Calculated properties

With r2SCAN+rVV10, we obtain for Pca2₁ ZrO2 ((011) thin film under -2% biaxial strain) an ECN of Zr of 6.8, an average bond distance of Zr to its bonded neighbors of 2.134 Å, an ECN of O of 3.4 and an average bond distance of O to its bonded neighbors of 2.133 Å. Calculations on C6* chain formation from the C6* ring on silicon-terminated Mo3Si(110) (chain-C6: a chain of bare carbon atoms, ring-C6: a ring of bare carbon atoms) with rev-vdW-DF2 yield a transition-state C–C bond length for the bond being broken of 2.03 Å, a TS imaginary mode frequency with a frozen slab (absolute value) of 465 cm-1, a Bader charge on the adsorbate in the transition state (net) of -3.17 e and a ZPVE correction to the forward barrier height of -0.06 eV.